DFT results

Ga<sub>2</sub>Al<sub>4</sub>N<sub>5</sub>P (P3m1, trigonal) | PBEsol | DOS near E<sub>F</sub> (about ±0.4 eV): 0.074 states/eV per atom
Zr3TiSe2Te6 (P2/m), +2% biaxial strain in the (001) plane, other dimensions held | rVV10 | DOS near E<sub>F</sub> (about ±0.4 eV): 0.400 states/eV per atom | elastic strain energy: 5.387 meV/atom | average in-plane stress (tensile positive): 1.408 GPa
Al1 Ga1 Sc6 Si4 (C2/m), (001) in-plane biaxial strain of -1.6% | PBEsol | DOS near E<sub>F</sub> (about ±0.4 eV): 0.540 states/eV per atom | elastic strain energy: 7.846 meV/atom | average in-plane stress (tensile positive): -4.488 GPa
Sr2CuPdAl6 (Amm2) | HSE06 | DOS near E<sub>F</sub> (about ±0.4 eV): 0.340 states/eV per atom | maximum zone-centre vibrational frequency of the computational cell: 312.5 1/cm | ΔE<sub>mix</sub> vs. I4mm SrPdAl<sub>3</sub> and I4mm SrCuAl<sub>3</sub>: -0.932 meV/atom
FeCoPd<sub>2</sub>P<sub>2</sub> (P-4m2, tetragonal) | r2SCAN | DOS near E<sub>F</sub> (about ±0.4 eV): 0.524 states/eV per atom
Zn<sub>3</sub>CoN (P4/mmm, tetragonal) | HSE06 | DOS near E<sub>F</sub> (about ±0.4 eV): 0.233 states/eV per atom | spin polarization P close to the Fermi level: -6.78 % | largest atomic spin magnetic moment: 1.222 μB
Pd<sub>2</sub>AlIn<sub>3</sub> (Pn-3m, cubic) | r2SCAN | DOS near E<sub>F</sub> (about ±0.4 eV): 0.384 states/eV per atom | maximum zone-centre vibrational frequency of the computational cell: 196.2 1/cm | ΔE<sub>mix</sub> vs. Fm-3m PdAl<sub>2</sub> and Fm-3m PdIn<sub>2</sub>: 55.20 meV/atom
Ba<sub>2</sub>Y<sub>2</sub>AsP (Imma, orthorhombic), in the unit cell of Ba<sub>2</sub>Sc<sub>2</sub>AsP | HSE06 | DOS near E<sub>F</sub> (about ±0.4 eV): 0.586 states/eV per atom
Mg<sub>2</sub>CdSc<sub>6</sub>Zn<sub>3</sub> (Cmmm, orthorhombic) | WC | DOS near E<sub>F</sub> (about ±0.4 eV): 0.936 states/eV per atom
TaNbW<sub>10</sub> (P-1, triclinic) | rMS-RPBEl | DOS near E<sub>F</sub> (about ±0.4 eV): 0.393 states/eV per atom
Lu<sub>3</sub>Bi<sub>2</sub>SbO<sub>6</sub> (C2/m, monoclinic) | r2SCAN (remark: doubtful) | DOS near E<sub>F</sub> (about ±0.4 eV): 0.175 states/eV per atom
SrCa<sub>3</sub>Bi<sub>6</sub> (C2, monoclinic) | r2SCAN | DOS near E<sub>F</sub> (about ±0.4 eV): 0.391 states/eV per atom | isotropic shear modulus μ (Hill approximation): 15.98 GPa | Hill-averaged Young's modulus: 42.30 GPa | maximum zone-centre vibrational frequency of the computational cell: 167.8 1/cm | ΔE<sub>mix</sub> vs. Immm Ca<sub>2</sub>Bi<sub>3</sub> and Immm Sr<sub>2</sub>Bi<sub>3</sub>: 4.439 meV/atom | isotropic Poisson ratio (VRH): 0.324